Simulation summary

tetragonal AgRuY2C in P4/mmm | DFT-PBEsol | density of states within about 0.2 eV of the Fermi level: 0.463 states/eV per atom
orthorhombic PdPtGeSi in Pmn2_1 | DFT-PBEsol | density of states within about 0.2 eV of the Fermi level: 0.256 states/eV per atom | shear modulus (Hill average): 63.36 GPa | Young's modulus (Hill average): 168.7 GPa | Poisson's ratio (Hill average): 0.331 | longitudinal speed of sound in a polycrystal: 4.806 km/s | transverse speed of sound in a polycrystal: 2.416 km/s
tetragonal ordered IrNiGe0.5Si0.5 in P4mm | DFT-PBEsol | density of states within about 0.2 eV of the Fermi level: 0.851 states/eV per atom | shear modulus (Hill average): 59.62 GPa | Young's modulus (Hill average): 165.6 GPa | elastic constant C11: 297.9 GPa | elastic constant C12: 220.6 GPa | elastic constant C13: 204.9 GPa
hexagonal AlAg2Y in P6_3/mmc | rMS-RPBEl | density of states within about 0.2 eV of the Fermi level: 0.522 states/eV per atom
NbPt in P4/nmm, on the lattice of WPt | HSEsol | density of states within about 0.2 eV of the Fermi level: 0.437 states/eV per atom | mean Fermi velocity: 6.596 10⁵ m/s
YAg2In4 in P4/mmm | WC | density of states within about 0.2 eV of the Fermi level: 0.411 states/eV per atom
AgCu4Al3 in P3m1 | hybrid DFT (HSE06) | density of states within about 0.2 eV of the Fermi level: 0.210 states/eV per atom
orthorhombic Rh3Ru5 in Amm2 | hybrid DFT (HSE06) | density of states within about 0.2 eV of the Fermi level: 0.753 states/eV per atom
CaMg2Al2 in I4/mmm | DFT (LDA) | density of states within about 0.2 eV of the Fermi level: 0.467 states/eV per atom
hexagonal Ni3N in P-6m2, constrained to the Mn3N lattice | DFT (LDA) | density of states within about 0.2 eV of the Fermi level: 0.879 states/eV per atom | mean Fermi velocity: 2.123 10⁵ m/s | spin polarisation near the Fermi level: -27.65 % | largest spin moment on one atom: 0.397 μB
tetragonal GaPt5P in P4/mmm, -4.5% axial strain along [110] at fixed cross-section | DFT (LDA) | density of states within about 0.2 eV of the Fermi level: 0.188 states/eV per atom
ZrZnInAl in Pmmm | r²SCAN+SOC | density of states within about 0.2 eV of the Fermi level: 0.242 states/eV per atom | mean Fermi velocity: 8.493 10⁵ m/s
tetragonal CrYSi in P4/nmm | mBEEF (remark: not the ground state; doubtful) | density of states within about 0.2 eV of the Fermi level: 1.108 states/eV per atom
ScZrZnCd in I4/mmm | DFT (r2SCAN) | density of states within about 0.2 eV of the Fermi level: 0.867 states/eV per atom
MnFe2Si in Fm-3m, -0.8% biaxial strain in the (110) plane | hybrid DFT (HSE06) | density of states within about 0.2 eV of the Fermi level: 0.346 states/eV per atom | spin polarisation near the Fermi level: -27.35 % | largest spin moment on one atom: 3.807 μB
tetragonal In2TaTi3 in P4/mmm, pressurized to 7.5 GPa | LDA (VWN) | density of states within about 0.2 eV of the Fermi level: 0.696 states/eV per atom